Relaxed structures from a DFT study of the aqueous cleavage of the Si-H bond of Si(SiH3)(OH)2-H (a cluster model of silicon) by HF with H3O⁺; 3 further explicit waters, its parts already together

They can include metastable forms and fragments. Learned potentials proposed many of the starting structures.

The reactants' complex (1 F, 16 H, 6 O and 2 Si atoms, charge +1, singlet), relaxed in B3LYP-D4 in a continuum of water:
25
pbc="F F F"
O -0.953 0.58 1.547
Si -0.142 1.812 0.745
O 0.063 1.265 -0.794
Si 1.914 2.236 1.806
H -1.035 2.99 0.657
F -2.752 -1.393 -1.548
O 0.865 -2.789 -0.039
O -1.438 -1.777 0.582
O 1.926 -0.508 -1.261
O -1.882 0.597 -2.469
H -1.146 0.656 2.495
H -1.973 -1.65 -0.271
H 2.772 1.024 1.732
H 1.689 2.58 3.235
H 2.612 3.367 1.142
H -2.374 -0.46 -1.984
H -1.157 0.911 -1.852
H 0.801 -3.552 -0.639
H 1.347 -3.115 0.739
H 0.798 0.597 -0.978
H -0.542 -2.2 0.339
H -1.253 -0.858 0.971
H 1.642 -1.34 -0.819
H -2.551 1.301 -2.49
H 2.77 -0.272 -0.845

The products' complex (1 F, 16 H, 6 O and 2 Si atoms, charge +1, singlet), relaxed in B3LYP-D4 in a continuum of water:
25
pbc="F F F"
O -0.439 0.25 -1.184
Si -1.474 -0.786 -0.469
O -1.026 -0.923 1.111
Si -3.74 -0.278 -0.752
H 1.842 -2.433 0.277
F -1.157 -2.195 -1.202
O 1.408 -0.311 2.281
O 0.181 2.654 -0.091
O 2.353 1.282 0.545
O 2.293 -0.116 -1.6
H -0.3 1.16 -0.814
H -1.604 -1.38 1.744
H -4.068 -0.298 -2.199
H -3.998 1.076 -0.2
H -4.574 -1.275 -0.035
H 2.584 -1.03 -1.453
H 1.931 -1.126 2.341
H 0.544 -0.583 1.891
H 2.011 0.633 1.281
H 0.274 3.413 -0.691
H -0.377 2.966 0.641
H 2.006 -3.166 0.151
H 1.589 1.911 0.362
H 1.311 -0.156 -1.624
H 2.432 0.712 -0.311

An intermediate (1 F, 16 H, 6 O and 2 Si atoms, charge +1, singlet), relaxed in B3LYP-D4 in a continuum of water:
25
pbc="F F F"
O -0.887 0.034 -0.647
Si -1.629 -0.467 1.187
O -0.012 -0.58 1.688
Si -2.645 1.65 1.166
H -2.155 -1.622 0.433
F -2.256 -0.971 2.686
O 0.887 2.137 -0.849
O 2.124 0.361 0.639
O 0.301 -2.044 -1.901
O 2.831 -1.388 -1.051
H -0.465 -0.72 -1.141
H 0.1 -0.821 2.622
H -1.716 2.691 0.649
H -3.838 1.629 0.275
H -3.096 2.063 2.523
H 3.28 -2.154 -0.658
H -0.29 0.815 -0.756
H 1.252 2.373 -1.718
H 0.589 2.971 -0.449
H 1.286 -0.025 1.086
H 1.784 1.128 0.085
H -0.038 -2.894 -1.574
H 0.171 -2.074 -2.864
H 2.457 -0.363 -0.032
H 1.97 -1.728 -1.398

An intermediate (1 F, 16 H, 6 O and 2 Si atoms, charge +1, singlet), relaxed in B3LYP-D4 in a continuum of water:
25
pbc="F F F"
O -1.136 0.798 1.414
Si 0.502 0.31 1.596
O 1.705 1.041 0.592
Si 1.041 -1.608 2.867
H 0.736 1.362 2.681
F 0.194 -0.79 0.244
O -2.959 0.102 -0.125
O -2.288 0.566 -2.504
O 2.266 0.828 -1.798
O 0.201 -0.571 -2.386
H -1.411 1.52 1.999
H 2.114 1.828 0.983
H 1.433 -1.285 4.27
H -0.106 -2.56 2.948
H 2.177 -2.37 2.268
H 0.109 -0.814 -1.433
H -2.167 0.368 0.526
H -2.682 0.303 -1.119
H -3.115 -0.856 -0.043
H -1.37 0.21 -2.593
H -2.222 1.52 -2.675
H 3.102 0.342 -1.911
H 2.05 0.906 -0.741
H 0.315 -1.403 -2.873
H 1.512 0.253 -2.186
